We ran DFT-r2SCAN on a (112̄0)-oriented surface of RuCu in P6̄m2 (film 6.5 angstroms in thickness) and found that its density of electronic states g(E) within roughly 0.2 eV on either side of the Fermi level is 0.909 states/eV per atom.
We ran DFT-PBEsol on SrSbO₃ in R3 and found that its maximum zone-centre vibrational frequency of the computational cell is 650.7 cm^-1.
When Ru₃Pd₃Al₄Ga₂ in C2/m is calculated with DFT-r2SCAN, the crystallographic density D_x is 8.760 g/cm³, the nearest-neighbor distance averaged over all atoms is 2.577 Å, the unit cell dimension a is 12.91 Å, the cell parameter along the b axis is 4.303 Å, the lattice parameter c is 5.935 Å and the β angle of the conventional unit cell is 90.04 deg.
We ran SOGGA on a (010)-oriented surface of ordered TiTa₀.₅Nb₁.₅ in P1̄ (film 10.7 angstroms in thickness) and found that its density of electronic states g(E) within roughly 0.2 eV on either side of the Fermi level is 1.470 states/eV per atom.